First-principles data

Calculations on MoRuCoPtSi₈ (space group P2/m) with r2SCAN (remark: doubtful: it includes the strain energy of another functional's geometry) yield a formation energy of -0.22 eV per atom.
Calculations on eta2-AlCu(100) surface (space group C2/m) (15.7 Å slab) with PBE yield a work function of 3.88 eV.
With PBEsol, we obtain for Pt substituting for Mn (8-fold site) in Fe2CoMn2 (space group I4mm) (1 in 10) a substitution energy of -0.05 eV.
Calculations on Al substituting for Si (next to 2 Ge, 3 Si and 5 W) in W3Ge2Si4 (space group C2/m) (1 in 12) with r2SCAN+SOC (remark: doubtful: it includes the strain energy of another functional's geometry) yield a substitution energy of -0.07 eV.
Calculations on AgAlSSe(010) surface (space group Cc) (4.1 Å slab) with PBEsol yield a mean distance to the nearest neighbour of 2.341 Å, a distance between the film's outermost nuclei of 3.307 Å and a shortest distance between two atoms of 2.235 Å.
With LDA, we obtain for pyrite-type copper diselenide(001) surface (9.1 Å slab) a density of states within about 0.2 eV of the Fermi level of 0.652 states/eV per atom.
With PBEsol, we obtain for NbMo₅(010) surface (space group Cmmm) (8.9 Å slab) a density of states within about 0.2 eV of the Fermi level of 0.864 states/eV per atom.
Calculations on CdHgSTe (space group R3m) with PBEsol yield a lattice constant a of 4.371 Å, a lattice constant c of 21.42 Å, a density of 6.642 g/cm³, a mean distance to the nearest neighbour of 2.597 Å and a shortest distance between two atoms of 2.503 Å.
Calculations on the (010) surface of HfZrO4 (space group Pmmn) (7.2 Å film) with PBE yield an ionization energy of 6.06 eV.
With GFN1-xTB (tight binding), we obtain for ordered GaSb₀.₂₅As₀.₇₅ (space group P4̄3m) a volume of 25.3 Å³ per atom.
With PBEsol, we obtain for Na₄BaSrCd₂Sb₄ (space group Pm) a density of 4.812 g/cm³, a mean distance to the nearest neighbour of 3.092 Å, a lattice constant a of 8.159 Å, a lattice constant b of 4.802 Å, a lattice constant c of 9.061 Å and a β of the conventional cell of 90.24 °.
Calculations on In₂GaAlAs₄ (space group Cm) with PET-OMAD-S (machine-learned potential) yield a volume of 25.5 Å³ per atom.
Calculations on the (0001) surface of C40 NbSi2 (space group P6222) (4.4 Å film) with PET-MAD-S 1.6 (machine-learned potential) yield a surface energy of 2.24 J/m².
Calculations on CaPb3I8 (space group P-3m1) with PBEsol+D3(BJ) (remark: doubtful) yield a hole mass (harmonic mean over directions) of 0.871 m_e.
Calculations on Se_As (site 1 of 3) in ordered GaP₀.₅As₀.₅ (space group Pm) (site fraction 1/6) with LDA yield a lattice constant a of 6.802 Å, a lattice constant b of 3.903 Å, a lattice constant c of 9.535 Å, a mean distance from the doped site to its 4 nearest neighbours of 2.521 Å and a change in volume per atom of 1.315 %.
With PBEsol, we obtain for B1 baria(110) surface (9.9 Å slab) (remark: doubtful: it includes the strain energy of another functional's geometry) a surface energy of 0.88 J/m².